{"compound": "Ag2Au6BiSb", "space_group": "C2", "method": "PBEsol", "DOS within ~0.2 eV of E_F [states/eV per atom]": 0.371}
{"compound": "trigonal HgAsSb", "space_group": "P3m1", "system": "+2% biaxial strain in the (0001) plane", "method": "SevenNet-0+D3(BJ) (machine-learned potential)", "cell volume per atom [Å³/atom]": 25}